{"compound": "ordered MgSnP0.5As1.5", "space_group": "C2", "method": "r2SCAN", "computed widest band gap in the vicinity of the Fermi level [eV]": 1.157, "computed energy separation between the highest filled and lowest empty states [eV]": 1.157}
{"compound": "Ca6TiO8", "space_group": "Fm-3m", "system": "N_O (5-fold site), x_N = 6.25%", "method": "PBEsol", "computed widest band gap in the vicinity of the Fermi level [eV]": 2.629, "computed energy separation between the highest filled and lowest empty states [eV]": 0.000}